DFT results

r2SCAN+rVV10 predicts that the thallium cadmium neptunium chloride TlCdNpCl6 (P-31c) has a site moments (Np) of 3.69 μB.

r2SCAN gives intermetallic MnCuZnGa (F-43m) a site moments (Mn) of 3.65 μB, a site moments (Zn) of -0.03 μB and a site moments (Ga) of -0.07 μB.

r2SCAN gives Sc2CoZn (Fm-3m) a site moments (Sc) of -0.23 μB, a site moments (Co) of 1.50 μB and a site moments (Zn) of -0.06 μB.

r2SCAN gives the gold titanium sulfide AuTi2S4 (Fd-3m) a site moments (Ti) of 0.37 μB.

r2SCAN gives intermetallic TaNiRhIr (Pmmm) a site moments (Ta) of -0.07 μB, a site moments (Ni) of 0.48 μB, a site moments (Rh) of 0.22 μB and a site moments (Ir) of 0.16 μB.

r2SCAN+U predicts that the calcium magnesium titanium oxide CaMg30TiO32 (P4/mmm) has a site moments (Ti) of 1.27 μB.

r2SCAN gives the potassium lithium rhodium oxide KLi6RhO6 (R-3m) a site moments (Rh) of 0.99 μB and a site moments (O) of 0.12 μB.

r2SCAN predicts that Eu(BH4)2 (Fdd2) has a site moments (Eu) of 6.72 μB.

r2SCAN+rVV10 predicts that K3La3UTe8 (R-3m) has a site moments (U) of 2.16 μB.

r2SCAN predicts that the barium rhodium titanium oxide Ba2RhTiO6 (Fm-3m) has a site moments (Rh) of 0.46 μB, a site moments (Ti) of -0.04 μB and a site moments (O) of 0.08 μB.

r2SCAN predicts that intermetallic Ni4Rh3Ir (C2/m) has a site moments (Ir) of 0.81 μB.

r2SCAN gives intermetallic Ni3Rh (C2/m) a site moments (Rh) of 0.79 μB.

r2SCAN predicts that the cerium indium sulfide CeIn3S6 (P2_1/m) has a site moments (Ce) of 0.98 μB.

r2SCAN+U gives Cu2FeV3(PO4)6 (P1) a site moments (Fe) of 4.02 μB.

r2SCAN+rVV10 predicts that the europium yttrium chloride EuYCl4 (C2/c) has a site moments (Eu) of 6.88 μB.

r2SCAN gives the ytterbium ruthenium germanide YbRuGe (P4/nmm) a site moments (Yb) of 0.21 μB.

r2SCAN+rVV10 predicts that the cesium indium neptunium chloride CsInNpCl6 (P312) has a site moments (Np) of 2.88 μB.

r2SCAN gives intermetallic Ni2Ir (Pnma) a site moments (Ir) of 0.74 μB.

r2SCAN gives ZnMn4Se8 (F-43m) a site moments (Mn) of 3.65 μB.

r2SCAN gives intermetallic HfZrMnRu (P4mm) a site moments (Hf) of -0.30 μB, a site moments (Zr) of -0.39 μB, a site moments (Mn) of 3.17 μB and a site moments (Ru) of 0.04 μB.

r2SCAN gives intermetallic Zr3Ti2Cu3 (Immm) a site moments (Ti) of -0.46 μB.

r2SCAN gives AgPu2F8 (C2/m) a site moments (Pu) of 3.99 μB.

r2SCAN gives Ti3NbSn2 (Cmmm) a site moments (Nb) of -0.06 μB.

r2SCAN predicts that intermetallic SrCa2 (P-3m1) has a site moments (Sr) of 0.12 μB and a site moments (Ca) of 0.05 μB.